Calculated properties

| Compound | System | Method | Remark | Result |
|---|---|---|---|---|
| H-covered Si(001)-2×1 with rebonded SB steps | reaction SiCl2(g) + H* → SiHCl2* (insertion in a surface bond) at a surface Si atom that is rebonded to a step, 4.73 nm² cell | transition-state theory on r²SCAN+rVV10 | not checked against measurements | log10 k_ads→TS (k in s⁻¹) at 800 °C 9.3; log10 k_ads→TS (k in s⁻¹) at 1000 °C 9.7 |
| α-cristobalite SiO2(101) slab with 4.9 surface NH2 sites per nm² | reaction N-H* + AlMe3 → N-AlMe2* + CH4 (first ligand exchange), simulation cell of area 1.63 nm² | transition-state theory on HSE06-D3(BJ)//r²SCAN+rVV10 with a CCSD(T) cluster correction | r2SCAN+rVV10 missed its lab check on barriers; the surface is metastable, as it has a lower form | log10 surface reaction rate constant (s⁻¹, from the adsorbed state, 100 °C) -6.1; log10 surface reaction rate constant (s⁻¹, from the adsorbed state, 200 °C) -2.3; log10 surface reaction rate constant (s⁻¹, from the adsorbed state, 300 °C) 0.1; log10 surface reaction rate constant (s⁻¹, from the adsorbed state, 400 °C) 1.9 |